{"formula": "Ga DB (N_3 back-bonds) with added O, SiO2 on polar GaN, near-interface", "case": "depth 0.7 Å in the GaN, Ga-polar (0001) face against SiO2, interface 1", "xc": "DFT-r2SCAN", "remark": "one site in one model; a lower structure may be missing; the passivant also bonds to other atoms; the same calculation in HSE06 missed its lab check", "trap energy ET − EV for the +1/0 transition, with respect to the GaN valence band [eV]": 0.14, "trap energy ET − EV for the 0/-1 transition, with respect to the GaN valence band [eV]": 0.52}